Formula, Symmetry, Case, Method, Remark, Result
GeSi₃Ti₃Zr, "Pm, no. 6", applied [100]–[010] shear of +3.6%, DFT (LDA), -, density of states within about 0.2 eV of the Fermi level 0.400 states/eV per atom
Sc3Hf2N4, R-3m, -, r2SCAN+SOC, -, density of states within about 0.2 eV of the Fermi level 0.316 states/eV per atom
Al₅W, "R32, no. 155", -, WC, -, density of states within about 0.2 eV of the Fermi level 0.263 states/eV per atom
Co₄Fe₃Sn₂, "P3̄m1, no. 164", -, DFT-PBEsol, -, density of states within about 0.2 eV of the Fermi level 0.830 states/eV per atom; spin polarisation near the Fermi level -52.06 %; largest spin moment on one atom 2.892 μB
CuIn₄MnSc₂, "Amm2, no. 38", -, v2-sregTM, -, density of states within about 0.2 eV of the Fermi level 0.650 states/eV per atom; spin polarisation near the Fermi level -44.71 %; largest spin moment on one atom 3.017 μB
Ba₂MgNRu, "P4/mmm, no. 123", -, DFT-PBEsol, -, density of states within about 0.2 eV of the Fermi level 0.556 states/eV per atom; shear modulus (Hill average) 26.08 GPa; Young's modulus (Hill average) 67.73 GPa; elastic constant C11 95.46 GPa; elastic constant C12 4.65 GPa; elastic constant C13 28.47 GPa
Cr₇V, "I4/mmm, no. 139", under an applied pressure of 4 GPa, DFT-HSE06, -, density of states within about 0.2 eV of the Fermi level 0.424 states/eV per atom
ZrCo2Sb, P63/mmc, -, PBEsol+SOC, -, density of states within about 0.2 eV of the Fermi level 0.911 states/eV per atom
Nb3Ni2, P63/mmc, -, DFT-PBEsol, -, density of states within about 0.2 eV of the Fermi level 1.219 states/eV per atom
AlGa₃Ta₄, "Pmm2, no. 25", +0.5% axial strain in the [001] direction, DFT-PBEsol, -, "density of states within about 0.2 eV of the Fermi level 0.237 states/eV per atom; energy relative to the unstrained cell 0.298 meV/atom; uniaxial stress, positive in tension 1.108 GPa"
Al₄CoIr₂Ni, "P4mm, no. 99", -, LAK, -, density of states within about 0.2 eV of the Fermi level 0.229 states/eV per atom; spin polarisation near the Fermi level 4.89 %; largest spin moment on one atom 1.079 μB
Ca₂NdO₆Ru, "Fm3̄m, no. 225", -, DFT-PBEsol, doubtful, density of states within about 0.2 eV of the Fermi level 0.717 states/eV per atom; spin polarisation near the Fermi level 60.07 %; largest spin moment on one atom 2.190 μB
Y2Re2CSi2, C2/m, at 6 GPa, vdW-DF3-opt2, -, density of states within about 0.2 eV of the Fermi level 0.535 states/eV per atom
Al₂Lu₃NSc₃, "Fmm2, no. 42", -, DFT-r2SCAN, -, density of states within about 0.2 eV of the Fermi level 0.856 states/eV per atom
F₆PtRb, "R3̄m, no. 166", -, optPBE-vdW, -, density of states within about 0.2 eV of the Fermi level 1.493 states/eV per atom
Cd₂Sb₂Sr, "P3̄m1, no. 164", -, DFT-PBEsol, -, density of states within about 0.2 eV of the Fermi level 0.028 states/eV per atom; shear modulus (Hill average) 18.19 GPa; Young's modulus (Hill average) 47.81 GPa; elastic constant C11 81.31 GPa; elastic constant C12 30.13 GPa; elastic constant C13 25.46 GPa
C₂Si₂Y₃, "I4/mmm, no. 139", at the lattice parameters of U₃Si₂C₂, DFT (LDA), -, density of states within about 0.2 eV of the Fermi level 0.511 states/eV per atom
C₂Ge₃Si₅, "R3m, no. 160", applied [112̄0]–[11̄00] shear of +6.75%, DFT-PBEsol, -, density of states within about 0.2 eV of the Fermi level 0.177 states/eV per atom; energy relative to the unstrained cell 10.74 meV/atom; shear stress 3.198 GPa
RuTi₄, "I4/m, no. 87", -, DFT (LDA), -, density of states within about 0.2 eV of the Fermi level 1.371 states/eV per atom
AgMg₄Pd₂Rh, "R3̄m, no. 166", -, SCAN+rVV10, -, density of states within about 0.2 eV of the Fermi level 0.421 states/eV per atom
Pt₃ReSi₄Y₂, "P4̄m2, no. 115", -, DFT (LDA), -, density of states within about 0.2 eV of the Fermi level 0.370 states/eV per atom
Mn₂ScTi, "P4/mmm, no. 123", -, r2SCAN+SOC, doubtful, "density of states within about 0.2 eV of the Fermi level 1.002 states/eV per atom; largest spin moment on one atom 2.562 μB; largest orbital moment on one atom, in size 0.010 μB"
Ag₆Au₂Bi, "Immm, no. 71", under an applied pressure of 3 GPa, DFT-HSE06, "doubtful: the k-mesh, or the interpolation on it, may be too coarse", density of states within about 0.2 eV of the Fermi level 0.209 states/eV per atom
AlNiZn₂, "P6₃/mmc, no. 194", at the lattice parameters of PtZn₂Al, OFR2, -, density of states within about 0.2 eV of the Fermi level 0.275 states/eV per atom
CoMn₂Pb, "F4̄3m, no. 216", at the lattice parameters of Mn₂CoGe, rSCAN, -, density of states within about 0.2 eV of the Fermi level 0.894 states/eV per atom; mean Fermi velocity 2.782 10⁵ m/s; spin polarisation near the Fermi level -58.45 %; largest spin moment on one atom 3.438 μB
IrRb₄S₄, "C2/m, no. 12", at the lattice parameters of Cs₄IrS₄, PBEsol+SOC, -, "density of states within about 0.2 eV of the Fermi level 0.579 states/eV per atom; largest spin moment on one atom 1.206 μB; largest orbital moment on one atom, in size 0.329 μB"
CeFeGe2, Cmcm, -, DFT (LDA), "doubtful: the average over energy may be far from the value at the Fermi level itself, and can even change the other way", density of states within about 0.2 eV of the Fermi level 1.273 states/eV per atom
Co₃Fe₃MnPt, "P4mm, no. 99", -, optB88-vdW, not the ground state, density of states within about 0.2 eV of the Fermi level 1.214 states/eV per atom; spin polarisation near the Fermi level 2.79 %; largest spin moment on one atom 2.903 μB
Au₄Cu₃In, "I4/mmm, no. 139", +2.4% axial strain in the [100] direction, DFT-HSE06, -, density of states within about 0.2 eV of the Fermi level 0.233 states/eV per atom
CuLuSb₂, "P4/nmm, no. 129", -, DFT-r2SCAN, -, density of states within about 0.2 eV of the Fermi level 0.298 states/eV per atom
MgSnSTe, Amm2, -, DFT-PBEsol, -, density of states within about 0.2 eV of the Fermi level 0.040 states/eV per atom
NiZnAs, P4/nmm, -, DFT-PBEsol, -, density of states within about 0.2 eV of the Fermi level 0.439 states/eV per atom; energy relative to the F-43m structure -1.85 meV/atom